Calculated properties

Crystal, Space group, System, Theory, Remark, Result
CuZn2AlTe4 (copper zinc aluminum telluride), "I-42m, #121", -, GGA-PBEsol, -, B_0 54 GPa
Mg2LaPt2, I4/mmm, -, PET-OMat-S (machine-learned potential), -, B_0 83 GPa
tantalum monoarsenide, "I4_1md, #109", at 12 GPa, DFT-LDA, -, calculated energy gap 0.00 eV
TiMoSi2, Pmn21, -, GGA-PBEsol, -, lowest ω_opt(Γ) (< 0 if imaginary) 173.5 cm^-1
Ba2CuO2F, "R-3m, #166", -, vdW-DF-cx, -, Voigt–Reuss–Hill shear modulus 12.90 GPa; VRH-averaged elastic modulus E 35.43 GPa; C11 78.47 GPa; C12 52.35 GPa; C13 37.90 GPa
BaAg2SnS2Se2, "C2, #5", under biaxial strain of +1% in the (001) plane, GGA-PBEsol, without LO-TO splitting, highest optical phonon frequency at Γ 332 cm^-1
CGa4Cl6O, "R3m, #160", -, r2SCAN+D3(BJ), -, formation enthalpy -0.95 eV atom⁻¹
ZrSn2S6 (zirconium tin sulfide), "R-3, #148", -, vdW-DF, without LO-TO splitting, highest optical phonon frequency at Γ 303 cm^-1
InGa4Sb5 (indium gallium antimonide), "R3m, #160", under biaxial strain of +1.2% in the (0001) plane, r2SCAN meta-GGA, -, ε_⊥ (normal to the (0001) plane) -0.552 %
Rh-Pt-Al compound RhPtAl2, "Cmmm, #65", -, vdW-DF-cx, -, formation enthalpy -1.00 eV atom⁻¹
Ag2ZnSiSe4, "Pmn2_1, #31", -, r2SCAN meta-GGA, doubtful, average electronic part of the relative permittivity 6.911; directionally averaged long-wavelength refractive index 2.629
GaAlNAs, "P3m1, #156", -, r2SCAN meta-GGA, -, "electronic density of states near the Fermi level (within about 0.2 eV) 0.114 states/eV per atom; ħω_p (directional average) 2.243 eV; bare in-plane plasma frequency ω_p,ab 2.433 eV; free-carrier plasma energy in the c direction 1.803 eV; product of resistivity and electron mean free path, averaged over directions 52.06 10⁻¹⁶ Ω m²; (ρλ)_ab 41.53 10⁻¹⁶ Ω m²"